rhombohedral ScAl5C4O [R3m] was studied in r2SCAN+rVV10, where its heat of formation equals -0.8 eV/atom.

Within a thermal average over PBEsol's bands (fitted to HSE06's), Be2Si2C3 [I-4m2] (carriers: electrons) is found to have an electron conductivity effective mass (HSE06) of 0.308 m_e.

Within anisotropic Eliashberg theory in r2SCAN, monoclinic Ti2Nb4O [C2/m] (spin-orbit: if heavy) is found to have a superconducting transition temperature from anisotropic Eliashberg theory in r2SCAN, including any correction for spin-orbit coupling of 11.1 K.

Se2S [P21/c] was studied in HSE, where its calculated energy band gap equals 2.4 eV.